Computed values

Compound  Symmetry  System  Functional  Remark  Result
reduced-density amorphous InGaZnO$_4$ (ρ = 5.24 g cm⁻³)  -  O atom (bonded to 1 In, 2 Ga and 1 Zn; 3.80 Å from the defect) at an O vacancy (charge +2; the missing O was bonded to 1 Ga and 2 Zn; nearest metals Zn at 1.9 Å, Zn at 2.0 Å, Ga at 2.2 Å, Zn at 3.3 Å and Ga at 3.5 Å)  r2SCAN meta-GGA  not checked against measurements; a learned potential made the glass; without the cell's charged background, about 0.2 eV higher per unit of positive charge; with the core hole its sign may differ  initial-state ΔBE(O 1s) vs. the O mean in the defect-free film -0.22 eV; initial-state contribution to the O 1s binding energy shift, referenced to the same atom with no defect present -0.07 eV
BCl$_3$ adsorbed on H-terminated Si(100)-(2×1) with one H per dimer atom  -  non-dissociative adsorption, θ = 0.85 nm⁻²  rev-vdW-DF2//r²SCAN+rVV10  not checked against measurements  adsorption energy, defined as E(adsorbate/surface) − E(surface) − E(free adsorbate) -0.26 eV
homogeneous gas reaction in which MoO$_2$Br$_2$ and SiH$_2$I$_2$ swap ligands to yield MoO$_2$BrI and SiH$_2$BrI  -  -  ωB97M-V//ωB97X-D3(BJ)  -  Eckart κ(T) for the highest transition state at T = 100 °C 1; Eckart κ(T) for the highest transition state at T = 200 °C 1; Eckart κ(T) for the highest transition state at T = 300 °C 1; Eckart κ(T) for the highest transition state at T = 400 °C 1
alpha-quartz SiO2  P3221  interstitial Li, charge 0, spin 1/2, about C1 symmetry  HSE06 hybrid DFT  this charge is never the stable one; its structure isn't quite that of the measured centre  sum of Li atomic spin populations 0.01 electrons; sum of O atomic spin populations 0.44 electrons; sum of Si atomic spin populations 0.55 electrons
amorphous phase of In-Ga-Zn-O with 1:3:2 cation stoichiometry  -  O atom (bonded to 1 Ga and 2 Zn; 1.61 Å from the defect) at interstitial H (charge -1; as a hydroxyl; nearest metals Ga at 2.4 Å, Zn at 2.5 Å, Zn at 2.5 Å, Zn at 2.7 Å and Ga at 2.7 Å)  LAK on r²SCAN geometries  such values missed their lab check; a learned potential made the glass; metals trap two of the electrons, and in HSE06 such forms are almost never as stable as charge +1; includes a lasting rearrangement of the glass  ¹⁷O QCC (C_Q) 2.93 MHz
CH$_2$CHC(O)CHC* + O* -> CHCHC(O)CHC* + OH* on Ru (0001)  -  -  harmonic transition-state theory on rev-vdW-DF2  this method missed its lab check on barriers  log10(k$_f$/s⁻¹) at 200 °C, per site at unit coverages -3.4; log10(k$_f$/s⁻¹) at 300 °C, per site at unit coverages -0.5; log10(k$_f$/s⁻¹) at 400 °C, per site at unit coverages 1.5; log10 of the reverse rate coefficient in s⁻¹ per surface site at 300 °C, for unit coverages of the reacting species 3.2
short-circuited SrRuO$_3$/KNbO$_3$/SrRuO$_3$ (001) capacitor with a tetragonal P4mm film and SrO-terminated electrodes  -  monodomain ferroelectric of 17 cation planes with NbO$_2$ terminations, cubic-perovskite-type SrRuO$_3$ epitaxially strained to it, atomically sharp interfaces  PBEsol on r²SCAN+rVV10 geometries  the same calculation in HSE06 missed its lab check; carriers spilled into the film in r2SCAN+rVV10, so barriers and fields reflect a pinned band edge, not the interface  n-type SBH (polarization away from the interface) 0.03 eV; E$_C$ − E$_F$ at the interface that the polarisation points towards -0.50 eV; E$_F$ − E$_V$ at the interface that the polarisation points away from 1.52 eV; hole injection barrier at the electrode to which the polarization points 2.05 eV
surface reaction CH$_3$CHC(C)O_ads → CH$_2$CHC(C)O_ads + H_ads on single-crystal Mo(321)  -  -  harmonic transition-state theory on r²SCAN+rVV10//rev-vdW-DF2  the same calculation in rev-vdW-DF2 missed its lab check on barriers  log10 of the forward rate constant in s⁻¹ at 200 °C 10.3; log10 of the forward rate constant in s⁻¹ at 300 °C 10.8; log10 of the forward rate constant in s⁻¹ at 400 °C 11.1; log10 of the reverse rate coefficient in s⁻¹ per surface site at 300 °C, for unit coverages of the reacting species 2.3
gas-phase oxidative addition of H2O to RhCl(PF3)2 to form RhH(OH)Cl(PF3)2  -  -  r²SCAN-D4//ωB97X-D3(BJ)  the same calculation in ωB97M-V missed its lab check on activation energies  enthalpy of the singlet transition state relative to the separated reactants at 298 K 34.8 kJ/mol
Si dangling bond (backed by three N) near the interface of SiO2 on Si3N4  -  2.0 angstroms inside the Si$_3$N$_4$ (amorphous) from interface 1  HSE06 hybrid DFT  one site in one model  total spin magnetic moment (q = -1) 0.00 Bohr magnetons; closest-neighbor bond length of the Si atom, to N, charge state -1 1.809 Å; atomic charge of Si in the intrinsic atomic orbital basis, charge state -1 0.58 e
a free-standing (101) film of 8 cation layers cut from polar orthorhombic (Pca21) HfO2  -  polar axis c, with 1 × (O replaced by NH) on each face per 36 Å² cell  r²SCAN+rVV10  not checked against measurements; it may have no barrier to the lower form; only metastable  layer-averaged bond length for cation layer 1 (layer 1 at the positive polar face) 2.068 Å; layer-averaged bond length for cation layer 2 (layer 1 at the positive polar face) 2.129 Å; layer-averaged bond length for cation layer 3 (layer 1 at the positive polar face) 2.124 Å; layer-averaged bond length for cation layer 4 (layer 1 at the positive polar face) 2.120 Å; layer-averaged bond length for cation layer 5 (layer 1 at the positive polar face) 2.121 Å; layer-averaged bond length for cation layer 6 (layer 1 at the positive polar face) 2.128 Å
gaseous AlBr3(NCMe)  -  name: (acetonitrile)tribromoaluminium  PBE0-D3(BJ)//ωB97X-D3(BJ)  not checked against measurements  vertical IP 9.23 eV; adiabatic ionization potential 8.93 eV; vertical electron affinity 0.24 eV; adiabatic electron affinity E$_{ea}$ 1.42 eV; negative-ion vertical detachment energy 3.10 eV